At the DFT (r2SCAN) level, ordered ZnSe0.8S0.2 [R3m, rhombohedral] shows a total magnetic moment per atom of 0.00 μB per atom.

According to rev-vdW-DF2, Ga2Se5 [C2/m, monoclinic] has a total magnetic moment per atom of 0.00 μB per atom.

According to DFT (r2SCAN), Gd4Si3S12 [P21/c, monoclinic] (remark: the magnetic order is undecided) has a total magnetic moment per atom of 0.74 μB per atom.

According to DFT (r2SCAN), GdPd5 [Cmmm, orthorhombic] (remark: the magnetic order is undecided) has a total magnetic moment per atom of 1.17 μB per atom.

According to r²SCAN+rVV10, Ag2CdSnS4 [I-42m] has a total magnetic moment per atom of 0.00 μB per atom.

At the DFT (r2SCAN) level, La2Ti2O7 [Cmc21, orthorhombic] shows a total magnetic moment per atom of 0.00 μB per atom.

At the r²SCAN+rVV10 level, GeNbSe6 [C2/m] shows a total magnetic moment per atom of 0.00 μB per atom.

At the DFT (r2SCAN) level, Sc3Mo2Ge3 [P63/mcm, hexagonal] shows a total magnetic moment per atom of 0.00 μB per atom.